Simulation summary

Q: What does PET-OMat-S (machine-learned potential) give for Cl substituting for S (next to 3 Be and 1 Zn) in BeZnS2 (space group P3m1) (under -3% of biaxial strain in the (0001) plane, 1 in 18)?
A: The ΔE_sub is 0.87 eV.

Task: estimate the PBEsol result for the (110) surface plane of PdNi3 (space group Pmmm) (8.3 Å film).
Answer: N(E) within ~0.2 eV of E_F 1.743 states/eV per atom, spin polarization near E_F -80.39 % and maximum local spin moment 0.747 Bohr magnetons